Calculated properties

Q: What does rigid-ion Morse (force field) give for O4SiTi (space group P-3m1, trigonal)?
A: The G_Hill is 35.34 GPa, the E_Hill is 95.52 GPa, the elastic stiffness constant C11 is 152.8 GPa, the elastic stiffness constant C12 is 82.86 GPa, the elastic stiffness constant C13 is 74.80 GPa and the elastic stiffness constant C33 is 198.4 GPa.

Task: estimate the SevenNet-l3i5 (machine-learned potential) result for Cs4F2ICl (space group P4/mnc).
Answer: G_Hill 3.36 GPa, E_Hill 9.17 GPa, highest Γ-point phonon frequency of the simulation cell 194.8 cm^-1, E − E(P4/m ordering) 12.68 meV/atom and ν (Hill average) 0.363